Calculated properties

Q: What does DFT-r2SCAN give for GaPtIrTi in I-4m2?
A: The shear modulus G is 95.0 GPa, the Young modulus is 251 GPa, the ν is 0.32, the D_calc is 14.4 g/cm^3, the B is 235 GPa and the universal elastic anisotropy index is 1.1.

Task: estimate the DFT-r2SCAN result for Zn2Sc5Sb in I4/mcm.
Answer: Sb quadrupolar coupling constant CQ (absolute value) 65.2 MHz and highest Sb NQR frequency 19.6 MHz

Task: estimate the DFT-r2SCAN result for K4Mg2PbSn in Amm2.
Answer: Mg–Sn nearest-neighbor distance 2.79 Å, Mg–Pb nearest-neighbor distance 2.83 Å, K–K nearest-neighbor distance 3.77 Å and K–Sn nearest-neighbor distance 3.79 Å

Q: What does DFT-r2SCAN give for yttrium metaphosphate in C2221?
A: The hole effective mass along [010] is 1.8 m_e and the m*h,a is 3.1 m_e.

Q: What does DFT-r2SCAN give for AuYLa in Amm2?
A: The plasma energy ħω_p is 2.66 eV, the √⟨v_F²⟩ is 3.19 ×10⁵ m/s, the ρλ is 23.4 ×10⁻¹⁶ Ω m², the lowest Drude plasma frequency is 2.61 eV, the largest intraband plasma frequency is 2.71 eV and the electrical resistivity times electron mean free path (ρ·λ) for transport along the best axis is 22.4 ×10⁻¹⁶ Ω m².

Task: estimate the DFT-r2SCAN result for ZrPdF6 in P-31c.
Answer: critical temperature for antiferromagnetic order 15 K, magnetic ordering temperature in the mean-field approximation 20 K, Curie–Weiss θ -25 K, bandwidth of the spin-wave dispersion 5.6 meV, maximum magnon velocity 4.0 km/s and lowest magnon propagation speed 3.3 km/s

Task: estimate the DFT-HSE06 result for C8H7NO2 in P21.
Answer: computed band-gap energy 3.51 eV

Q: What does r²SCAN+rVV10 give for NbRb6P4 in P63mc?
A: The plasma energy ħω_p is 0.44 eV, the √⟨v_F²⟩ is 0.47 ×10⁵ m/s, the ρλ is 137 ×10⁻¹⁶ Ω m², the lowest Drude plasma frequency is 0.42 eV, the largest intraband plasma frequency is 0.49 eV and the electrical resistivity times electron mean free path (ρ·λ) for transport along the best axis is 116 ×10⁻¹⁶ Ω m².

Q: What does r²SCAN+rVV10 give for C5H5CuN4 in Pca21?
A: The N–H nearest-neighbor distance is 1.01 Å, the C–H nearest-neighbor distance is 1.08 Å, the C–N nearest-neighbor distance is 1.17 Å and the Cu–C nearest-neighbor distance is 1.86 Å.

Q: What does DFT-r2SCAN give for IrSrSi3 in I4mm?
A: The ε″ (interband, 3 eV) is 12 and the ε″ (interband, 5 eV) is 9.1.

Task: estimate the DFT-r2SCAN result for CaPtAl2 in R3m.
Answer: L* 80, CIE a* -9, color parameter b* 17 and metric chroma C*ab 19

Task: estimate the DFT-r2SCAN result for AuNiHf in I4mm.
Answer: bandwidth of hyperbolic dispersion 0.00 eV and mean imaginary part of the interband dielectric function from 800 to 2500 nm 11